| formula | case | functional | remark | defect-induced Si 2p core-level binding-energy shift without final-state effects, for an individual atom 4.3 Å from the defect centre [eV] | mean initial-state Si 2p core-level shift (CLS) in binding energy due to the defect for 2 atoms at 5.0 Å from its centre [eV] | defect-induced Si 2p core-level binding-energy shift without final-state effects, for an individual atom 5.1 Å from the defect centre [eV] | defect-induced Si 2p core-level binding-energy shift without final-state effects, for an individual atom 5.2 Å from the defect centre [eV] | defect-induced Si 2p core-level binding-energy shift without final-state effects, for an individual atom 5.3 Å from the defect centre [eV] | defect-induced O 1s core-level binding-energy shift without final-state effects, for an individual atom 5.4 Å from the defect centre [eV] |
|---|---|---|---|---|---|---|---|---|---|
| crystalline Si(001) with a nitrided SiO2 overlayer | regular Si-Si bond with added 2 F (charge 0; 1.3 Å into the Si from the interface; nearest its centre are Si at 1.1 Å, F at 1.2 Å and O at 1.9 Å) in a stack | PBEsol on HSE06 geometries | atoms' shifts narrowly missed their lab check; one small model of the interface | -0.06 | -0.08 | -0.07 | -0.12 | -0.07 | 0.03 |